amorphous InGaZnO4, Ga atom (with a share of the trapped electrons; neighbours O at 1.92, 1.96 and 1.97 Å; nearest metal Zn at 2.46 Å; 2.87 Å from the defect) at an O vacancy holding one H (charge -1; as H on metal; the missing O was bonded to 1 In, 2 Ga and 1 Zn; nearest metals Zn at 1.8 Å, Ga at 2.2 Å, Ga at 2.4 Å, In at 2.5 Å and Ga at 2.9 Å)
functional: DFT (r2SCAN)
remark: not checked against measurements; a learned potential made the glass; it may ionize in a larger cell; metals trap two of the electrons, and in HSE06 such forms are almost never as stable as charge +1; includes a lasting rearrangement of the glass; without the cell's charged background, about 0.2 eV higher per unit of positive charge; with the core hole its sign may differ
initial-state ΔBE(Ga 1s) vs. the Ga mean in the defect-free film: 0.26 eV
defect-induced initial-state shift in the Ga 1s binding energy of the same atom: 0.25 eV

a-Ga-Zn-O (cation ratio Ga:Zn = 5:1), Ga atom (with a share of the trapped electrons; neighbours O at 1.86, 1.90 and 1.93 Å; nearest metal Ga at 2.80 Å; 1.54 Å from the defect) at an O vacancy (charge 0; the missing O was bonded to 2 Ga and 2 Zn; nearest metals Ga at 1.5 Å, Ga at 1.7 Å, Zn at 2.5 Å, Zn at 2.6 Å and Ga at 3.3 Å)
functional: DFT (r2SCAN)
remark: not checked against measurements; a learned potential made the glass; with the core hole its sign may differ
initial-state ΔBE(Ga 1s) vs. the Ga mean in the defect-free film: 0.58 eV
defect-induced initial-state shift in the Ga 1s binding energy of the same atom: 0.29 eV

amorphous In-Ga-Zn-O (In:Ga:Zn = 1:3:2), Ga atom (bonded to 5 O; to 4 O without the defect; 3.58 Å from the defect) at an O vacancy (charge +2; the missing O was bonded to 2 In, 1 Ga and 1 Zn; nearest metals Ga at 2.1 Å, In at 2.3 Å, Zn at 2.5 Å, In at 2.7 Å and Ga at 3.6 Å)
functional: DFT (r2SCAN)
remark: not checked against measurements; a learned potential made the glass; includes a lasting rearrangement of the glass; without the cell's charged background, about 0.2 eV higher per unit of positive charge; with the core hole its sign may differ
initial-state ΔBE(Ga 1s) vs. the Ga mean in the defect-free film: 0.14 eV
defect-induced initial-state shift in the Ga 1s binding energy of the same atom: -0.20 eV

amorphous Ga2O3, Ga atom (bonded to 4 O; 3.28 Å from the defect) at interstitial H (charge +1; as a hydroxyl; nearest metals Ga at 2.4 Å, Ga at 2.5 Å, Ga at 2.8 Å, Ga at 3.3 Å and Ga at 3.3 Å)
functional: DFT (r2SCAN)
remark: not checked against measurements; a learned potential made the glass; includes a lasting rearrangement of the glass; without the cell's charged background, about 0.2 eV higher per unit of positive charge; with the core hole its sign may differ
initial-state ΔBE(Ga 1s) vs. the Ga mean in the defect-free film: 0.36 eV
defect-induced initial-state shift in the Ga 1s binding energy of the same atom: 0.17 eV